Simulation summary

Crystal  Space group  Theory  Result
BrF4·2HF  Pc  r2SCAN+rVV10  net magnetic moment μ 0.0 Bohr magnetons per atom
Na14Mg2S9  P-3  r2SCAN  calculated minimum direct band gap 3.15 eV